DFT results

At the r2SCAN level, the Ba3 O9 Sn2 Zr1(10-10) surface (space group P-3m1, No. 164) (terminated by a half layer of O, with BaSnO, 2 O and BaZrO beneath) shows a surface energy of 1.4 J/m². According to r2SCAN+U, the Co1 Hf1 O8 Sr4(010) surface (space group Cmmm, No. 65) (O-terminated, with O and 2 Sr beneath) has a surface energy of 0.7 J/m². According to r2SCAN+rVV10, the Ag1 Cu1 P1 Se4(101) surface (space group I-4, No. 82) (Se-terminated, with Ag beneath) has a work function of 5.6 eV. According to r2SCAN with HSE06 band edges, an O-on-Sb antisite (OSb) in B1 O3 Sb1 Sr3 (space group P63/mmc, No. 194) (in the growth that favours it most) has a formation energy with Fermi level in mid gap of 2.69 eV.